Crystal	Case	Method	Remark	log10(R_W(110)/R_SiOCH) for uptake at 150 °C	log10(R_W(110)/R_SiOCH) for uptake at 250 °C	log10(R_W(110)/R_SiOCH) for uptake at 350 °C
bare W(110) vs. methylated amorphous SiO2 standing in for SiOCH, σ(Si-CH3) = 2.8 nm⁻², σ(OH) = 1.4 nm⁻²	initial uptake of pentakis(dimethylamido)tantalum after the inhibitor acetylacetone (enol) (100 Pa; a full layer wherever it stays), 10 Pa precursor partial pressure	transition-state theory on rev-vdW-DF2//r2SCAN+rVV10 (no better than guessing on published processes)	this method missed its lab check on sticking probabilities; first steps on ideal surfaces, not a film's selectivity; one patch of a glass that a learned potential made; the slab may have a lower form; this approach missed its lab check on selectivity; uptake on W(110) may be too low	-63.7	-53.5	-46.3